{"compound": "MoWBC2", "space_group": "Pmm2", "system": "2 + 2 superlattice", "method": "PET-MAD-S 1.6 (machine-learned potential)", "shear modulus (Hill average) [GPa]": 130.7, "Young's modulus (Hill average) [GPa]": 345.4, "Poisson's ratio (Hill average)": 0.321, "longitudinal speed of sound in a polycrystal [km/s]": 6.619, "transverse speed of sound in a polycrystal [km/s]": 3.398, "elastic Debye temperature [K]": 540.2}
{"compound": "CaO2Sr", "space_group": "R-3m, No. 166", "system": "2:2 superlattice", "method": "rigid-ion Morse (force field)", "shear modulus (Hill average) [GPa]": 51.90, "Young's modulus (Hill average) [GPa]": 131.8, "Poisson's ratio (Hill average)": 0.270, "longitudinal speed of sound in a polycrystal [km/s]": 6.141, "transverse speed of sound in a polycrystal [km/s]": 3.449, "elastic Debye temperature [K]": 461.3}
{"compound": "Cu2MoTaTi2", "space_group": "P21/m, No. 11", "system": "2:2 superlattice", "method": "SevenNet-l3i5 (machine-learned potential)", "shear modulus (Hill average) [GPa]": 38.57, "Young's modulus (Hill average) [GPa]": 106.6, "Poisson's ratio (Hill average)": 0.382, "longitudinal speed of sound in a polycrystal [km/s]": 4.735, "transverse speed of sound in a polycrystal [km/s]": 2.067, "elastic Debye temperature [K]": 279.8}
{"compound": "Co4IrPtTi2", "space_group": "P4/mmm, No. 123", "system": "1:1 superlattice", "method": "PET-OMat-S (machine-learned potential)", "shear modulus (Hill average) [GPa]": 121.7, "Young's modulus (Hill average) [GPa]": 304.2, "elastic constant C11 [GPa]": 318.8, "elastic constant C12 [GPa]": 170.4, "elastic constant C13 [GPa]": 137.7, "elastic constant C33 [GPa]": 297.2}